Simulation summary

With PET-OMat-S (machine-learned potential), we obtain for Co$_8$FeSe$_3$S$_5$ in I4mm, tetragonal a K$_0$ of 122 GPa.
With SevenNet-0 (machine-learned potential), we obtain for CdPbCs$_2$BrCl$_5$ in Pmmm, orthorhombic a K$_0$ of 24 GPa.